| crystal | space group | case | method | remark | result |
|---|---|---|---|---|---|
| clean Si(001)-2×1 | - | band of the antisymmetric deformation of CH3 bonded to Si (2 modes per cell) at the reacting site after the step SiH3CH3(g) → SiH2CH3* + H* (at the two atoms of one dimer (bare Si and bare Si)), 2.4 nm² cell | DFT-PBEsol | the product may have lower forms | intensity-weighted centroid of the harmonic frequencies 1374 cm-1 |
| hydroxyl-terminated monoclinic HfO$_{2}$(-111) with 2.3 terminal and 2.3 bridged OH per nm² | - | band of the bend of OH bonded to two Hf (the highest in wavenumber of 5 such; one mode per cell) at the reacting site after the step O-H* + HfCl4 → O-HfCl3* + HCl, 1.3 nm² supercell | r2SCAN+rVV10 | such values missed their lab check in r2SCAN+rVV10; the product may have lower forms | wave number (harmonic) 1093 cm-1; harmonic wavenumber with deuterium substituted for hydrogen 792 cm-1 |
| bare Ru(0001) | - | band of the in-plane vibration of H bonded to three Ru (the higher in wavenumber of 2 such; one mode per cell) at the reacting site before the step Me* + H* → CH4 (earlier: CH4 dissociates at a bond to H), 1.0 nm² cell | rev-vdW-DF2 | such values missed their lab check in r2SCAN+rVV10 | wave number (harmonic) 870 cm-1 |
| HfZrO4 | Pc | N on O's site next to a vacancy of O, polar orthorhombic phase, Hf and Zr in alternate (001) planes, charge +3, at a 3-fold site of O, C1 symmetry, local vibrational mode: the only one, mainly a stretch of O-N | HSE06 at r2SCAN's lattice | its lab check passed, but had no case like this; may lie within the host's longitudinal optical band | wave number within the harmonic approximation 891 cm-1 |
| 4H-carborundum | - | $\mathrm{H_{i}}$–$\mathrm{N_{C}}$ pair, 4H polytype, charge 0, Cs symmetry, local vibrational mode: the 3rd highest of 4 | DFT (r2SCAN) | - | wave number within the harmonic approximation 1330 cm-1; harmonic frequency with the defect's H replaced by D 992 cm-1 |
| α-quartz SiO2 | P3221 | P on Si's site next to interstitial H, charge 0, C1 symmetry, local vibrational mode: the 5th highest of 6, mainly a stretch of O-P, in a phonon gap | DFT (r2SCAN) | its lab check passed, but had no case like this | wave number within the harmonic approximation 957 cm-1 |
| clean β-Si$_{3}$N$_{4}$(0001) surface | - | band of the N-C stretch of CH3 bonded to N (mixed with the C-C stretch of CH3 bonded to C; skeletal bend at Si bonded to four N; the lower in wavenumber of 2 such; one mode per cell) at the reacting site after the step Hf(NEtMe)4 → Hf(NEtMe)3* + NEtMe*, 1.5 nm² supercell | rev-vdW-DF2 | such values missed their lab check in r2SCAN+rVV10; the product may have lower forms | wave number (harmonic) 968 cm-1 |
| magnesia | - | $\mathrm{H_{i}}$–$\mathrm{B_{Mg}}$ pair, charge 0, C3v symmetry, local vibrational mode: the 4th highest of 4, 2-fold degenerate | DFT (r2SCAN) | its lab check passed, but had no case like this | wave number within the harmonic approximation 761 cm-1; mode wavenumber in the harmonic approximation (defect B as B-10 rather than B-11) 781 cm-1 |
| α-aluminium oxide | - | $\mathrm{H_{i}}$–$\mathrm{F_{O}}$ pair, charge -2, C1 symmetry, local vibrational mode: the 3rd highest of 3, a bend or wag of H across its bonds to Al and Al | PBEsol at r2SCAN's lattice | - | harmonic vibrational frequency (80-site supercell, single k-point) 948 cm-1 |
| otherwise hydrogen-covered germanium (110) face | - | band of the Ge-Si stretch of SiH3 bonded to Ge (one mode per cell) at the reacting site after the step SiH4(g) → SiH3* + H* (at two bonded surface atoms (bare Ge and bare Ge)), 1.4 nm² supercell | rev-vdW-DF2 | the product may have lower forms | wave number (harmonic) 325 cm-1 |
| W(110), with half a layer of O in threefold hollows (2×1) | - | band of the antisymmetric W-O stretch of O bonded to three W (the lower in wavenumber of 2 such; 8 modes per cell), 1.1 nm² cell | rev-vdW-DF2 | such values missed their lab check in r2SCAN+rVV10 | intensity-weighted centroid of the harmonic frequencies 380 cm-1 |
| gaseous OF2⁻ | - | doublet, much stretched, anion of: oxygen difluoride | ωB97X-D3(BJ) | - | harmonic vibrational wavenumber (mode 1 of 3, in increasing order) 129 cm-1; harmonic vibrational wavenumber (mode 2 of 3, in increasing order) 362 cm-1; harmonic vibrational wavenumber (mode 3 of 3, in increasing order) 948 cm-1 |
| wurtzite ZnO | P63mc | interstitial O, charge 0, C1 but nearly Cs symmetry, local vibrational mode: the 2nd highest of 4, mostly of atoms other than the defect's O | RPBE at r2SCAN's lattice | its lab check passed, but had no case like this; may lie within the host's longitudinal optical band | wave number within the harmonic approximation 601 cm-1 |
| gaseous BiI3⁺ | - | doublet, rearranged, cation of: bismuth triiodide | ωB97X-D3(BJ) | - | harmonic vibrational wavenumber (mode 1 of 6, in increasing order) 50 cm-1; harmonic vibrational wavenumber (mode 2 of 6, in increasing order) 58 cm-1; harmonic vibrational wavenumber (mode 3 of 6, in increasing order) 113 cm-1; harmonic vibrational wavenumber (mode 4 of 6, in increasing order) 152 cm-1; harmonic vibrational wavenumber (mode 5 of 6, in increasing order) 200 cm-1; harmonic vibrational wavenumber (mode 6 of 6, in increasing order) 214 cm-1 |
| gaseous B(OH) | - | name: hydroxoboron | ωB97X-D3(BJ) | - | harmonic vibrational wavenumber (mode 1 of 3, in increasing order) 578 cm-1; harmonic vibrational wavenumber (mode 2 of 3, in increasing order) 1430 cm-1; harmonic vibrational wavenumber (mode 3 of 3, in increasing order) 3860 cm-1 |
| bare (111)-oriented Al | - | band of the antisymmetric Hf-Cl stretch of Cl bonded to Hf (2 modes per cell) at the reacting site after the step HfCl4 → HfCl3* + Cl*, 1.1 nm² supercell | r2SCAN+rVV10 | such values missed their lab check in r2SCAN+rVV10; the product may have lower forms | intensity-weighted centroid of the harmonic frequencies 359 cm-1 |
| hafnium orthosilicate | I4$_{1}$/amd | $\mathrm{P_{Si}}$–$\mathrm{N_{O}}$ pair, charge -2, Cs symmetry, local vibrational mode: the highest of 3, mainly a stretch of P-N | PBEsol at r2SCAN's lattice | its lab check passed, but had no case like this; may lie within the host's longitudinal optical band | wave number within the harmonic approximation 1148 cm-1 |
| AlN(10-10) fully covered with Al–NH$_{2}$ and N–H groups (one adsorbate per top-layer Al or N) | - | band of the rock of NH2 bonded to Al (mixed with the rock of CH3 bonded to Si; one mode per cell) at the reacting site after the step N-H* + SiMe3(NMe2) → N-SiMe3* + HNMe2, 0.9 nm² supercell | r2SCAN+rVV10 | the product may have lower forms | wave number (harmonic) 760 cm-1 |